{"compound": "aqueous cleavage of the Ge-O bond of Ge(GeH3)3-OGeH3 (a cluster model of germanium's native oxide) by OH⁻", "system": "3 additional explicit water molecules, 1 M etchant, associative mechanism", "method": "ωB97M-V/SMD//B3LYP-D4", "remark": "this method missed its lab check", "electronic energy of the reactant complex relative to the separated reactants [kJ/mol]": -38.7, "electronic energy of the first transition state relative to the separated reactants (Ge-O forms and H transfer) [kJ/mol]": -25.4, "electronic energy of the intermediate relative to the separated reactants (adduct) [kJ/mol]": -40.7, "electronic energy of the product complex relative to the separated reactants [kJ/mol]": -48.7}